DFT results

According to r²SCAN+rVV10, zirconium tantalum telluride (ZrTaTe4) (space group P-3m1, #164) has a shear modulus of elasticity of 23 GPa and an E of 54 GPa.
According to r²SCAN+U, CuMnTeO6 (space group Pc, #7) (remark: not an altermagnet) has a current spin polarization along the optimal direction of 0.00 %, a largest altermagnetic splitting between spin-up and spin-down bands of 0.00 eV and an average altermagnetic spin splitting of 0.000 eV.